crystal, symmetry, system, functional, remark, result
γ'-MoC, P63/mmc, at 8 GPa, r2SCAN, -, volume per atom 10 A^3/atom
Fe₄Ga₃, "I4/mmm, #139", on the lattice of Fe4Al3, BLYP, -, magnetic moment per atom 1.2 μB/atom
ScTiCo₂, "I4/mmm, #139", -, PBEsol, -, magnetic moment per atom 0.2 μB/atom
GaAl3N4, Pmn21, -, PET-OMAD-S (machine-learned potential), -, formation energy from the elements -1.3 eV per atom
NaRhSSe, "R3m, #160", -, LDA, -, reciprocal of the direction-averaged inverse hole effective mass 1.461 mₑ
Sc₃FeO, "Pm3̄m, #221", -0.5% biaxial strain in the (111) plane, SOGGA11, -, volume per atom 17 A^3/atom
tetragonal CHN, -, at 3 GPa, rVV10, -, volume per atom 10 A^3/atom
Sc₂STeSe, "P2/m, #10", -, MVS, -, reciprocal of the direction-averaged inverse hole effective mass 0.428 mₑ
NbAu₄, "I4/m, #87", -0.8% uniaxial strain along [001], HSE06, -, softest optical mode frequency at q = 0 (negative if unstable) 81.89 cm⁻¹
Zr₄CN, "Cmmm, #65", "+2% biaxial strain in the (010) plane, other dimensions held", r2SCAN, -, density of states N(E) averaged over approximately E_F ± 0.2 eV 0.542 states/eV per atom; E_strain 16.89 meV atom⁻¹; ⟨σ_∥⟩ (tension positive) 7.798 GPa
SrCu₂SiS₄, "I4̄2m, #121", +2.4% biaxial strain in the (001) plane, HSE06, -, softest optical mode frequency at q = 0 (negative if unstable) 43.54 cm⁻¹
RbLiCdO₂, "C2/m, #12", +1% biaxial strain in the (001) plane, HSE06, -, computed E_g 2.6 eV
SrHgSi, "P6₃/mmc, #194", +1.6% uniaxial strain along [0001], LDA, -, softest optical mode frequency at q = 0 (negative if unstable) 41.98 cm⁻¹
CaRh₂O₆, "P3̄1m, #162", -, HSE06, -, density of states N(E) averaged over approximately E_F ± 0.2 eV 0.334 states/eV per atom; DOS spin polarization near E_F -100 %; maximum local spin moment 0.865 Bohr magnetons
SnSi₃, "R3̄m, #166", -1.5% biaxial strain in the (0001) plane, PBEsol, -, volume per atom 23 A^3/atom
CdAlAsSe, R3m, -1% biaxial strain in the (0001) plane, HSE06, -, computed E_g^dir 1.969 eV
In₂Al₂SbAs₃, "P4̄m2, #115", +0.75% uniaxial strain along [001], MACE-MPA-0 (machine-learned potential), -, E_strain 0.203 meV atom⁻¹; uniaxial normal stress (compression negative) 0.320 GPa
InGa₂Al₃Sb₆, "P3m1, #156", -, PET-MAD-S 1.6+D3(BJ) (machine-learned potential), -, "elastic constant C44 22.26 GPa; Hill-averaged Poisson ratio 0.283; Vickers hardness (empirical model) 3.830 GPa; speed of sound (longitudinal, polycrystalline) 4.110 km/s; polycrystalline shear wave velocity 2.260 km/s; Debye temperature from elastic constants 242.2 K"
GaAsO₄, "F4̄3m, #216", -, PET-OMAD-S (machine-learned potential), without LO-TO splitting, highest optical phonon frequency at Γ 1058 cm⁻¹
TaSi₅C₆, "P3m1, #156", -, rSCAN, doubtful: it includes the strain energy of another functional's geometry, formation energy from the elements -0.2 eV per atom
AgGaGeO₄, "I4̄, #82", -, MACE-MPA-0 (machine-learned potential), -, formation energy from the elements -1.5 eV per atom
BaAuAlGe₂, "I4mm, #107", -, HSEsol+SOC, -, computed E_g 0.0 eV
antiperovskite Co₄N, -, -2% uniaxial strain along [111], PBEsol, -, softest optical mode frequency at q = 0 (negative if unstable) 103.4 cm⁻¹
In₄BPAs₄, "Imm2, #44", -, GFN1-xTB (tight binding), -, volume per atom 24 A^3/atom
AlTiTa, "P4/nmm, #129", on the lattice of MgTiTa, TPSS, -, density of states N(E) averaged over approximately E_F ± 0.2 eV 1.159 states/eV per atom
Si₅CGe₄, "R3m, #160", -3% uniaxial strain along [0001], PBEsol, -, density of states N(E) averaged over approximately E_F ± 0.2 eV 0.094 states/eV per atom; E_strain 10.47 meV atom⁻¹; uniaxial normal stress (compression negative) -5.867 GPa
HfTiNiSi₃, "Amm2, #38", -, MACE-MPA-0 (machine-learned potential), -, "Hill shear modulus 61.78 GPa; E_VRH 159.9 GPa; Hill-averaged Poisson ratio 0.294; speed of sound (longitudinal, polycrystalline) 5.563 km/s; polycrystalline shear wave velocity 3.003 km/s; Debye temperature from elastic constants 405.4 K"
Zr₃InN, "Pm3̄m, #221", -, MACE-MPA-0 (machine-learned potential), -, formation energy from the elements -1.0 eV per atom
HfAgZnIn, P4mm, -, PBEsol, -, Debye temperature from elastic constants 254.8 K
InSiTe₃, "P3̄1m, #162", -, HSE06+D3(BJ), -, formation energy from the elements -0.3 eV per atom
TiPtCu₂, "P4/mmm, #123", on the lattice of HfPtCu2, r2SCAN, -, average distance from each atom to its closest neighbor 2.714 Å; mean distance between the titanium site and the 12 closest atoms 2.773 Å
KNa₂Au₃SbP, "R3m, #160", -, HISS, -, computed E_g^dir 1.147 eV